When Tl2MgUTe4 (P2/m) is calculated with r2SCAN+rVV10, the formation energy from the elements is -0.76 eV per atom.
We ran r2SCAN+rVV10 on PdAuBi4 (I4/mcm) and found that its average net Bader charge per Pd atom is -0.41 e, its average net Bader charge per Au atom is -0.58 e and its average net Bader charge per Bi atom is 0.25 e.
We ran DFT-r2SCAN on Hf6RuIn2 (P-62m) and found that its closest Hf–Ru contact distance is 2.65 Å and its closest Hf–In contact distance is 3.03 Å.
When C28H32O4S2 (P-1) is calculated with r2SCAN+rVV10, the calculated min. direct gap is 1.43 eV.
When AgCd2InS4 (I-42m) is calculated with DFT-HSE06, the calculated band gap is 1.76 eV.
When Li3Zn(CO3)(PO4) (P2_1) is calculated with r2SCAN shifted to the HSE06 gap, the RI (long-wavelength limit) is 1.60, the ε∞ is 2.57, the n(589 nm) is 1.62, the birefringence Δn at long wavelengths is 0.072, the birefringence at a wavelength of 589 nm is 0.074 and the Abbe number is 73.
We ran r2SCAN+rVV10 on PaHSeBr (R3m) and found that its calculated electronic band gap Eg with SOC included is 0.00 eV.
When Ni12Pt3Zn (P4/mmm) is calculated with DFT-r2SCAN, the unscreened plasma frequency is 4.88 eV, the rms band velocity at the Fermi level is 3.28 ×10⁵ m/s, the ρλ is 9.58 ×10⁻¹⁶ Ω m², the lowest Drude plasma frequency is 4.30 eV, the Drude plasma energy (maximum over directions) is 5.14 eV and the resistivity–mean free path product along the best axis is 8.17 ×10⁻¹⁶ Ω m².